Simulation summary

We ran r2SCAN+rVV10 on the reaction O-SiMe2(NMe2)* + H2O → O-SiMe2(OH)* + HNMe2 (co-reactant's ligand exchange; following O-H* + SiMe2(NMe2)2 → O-SiMe2(NMe2)* + HNMe2; the grafted Si is bonded to one O of the surface) on α-cristobalite SiO2(101) surface with a single-silanol density of 4.9 nm⁻² (in-plane supercell area 1.63 nm²) and found that its length of the new Si-O bond in the product is 1.69 Å and its length of the new H-O bond in the product is 0.97 Å.

When the etch step (*O)(*Si)(*SiH)SiH + H2O2(g) → (*Si)(*SiH)SiH(OH) + *OOH (H2O2 breaking the Si-O back bond; O inserted in one of its back bonds) on hydrogen-passivated Si(100)-2×1 surface with one hydrogen atom on each dimer atom (A_cell = 1.18 nm²) is calculated with r2SCAN+rVV10, the length of the new Si-O bond in the product is 1.69 Å and the length of the new O-O bond in the product is 1.48 Å.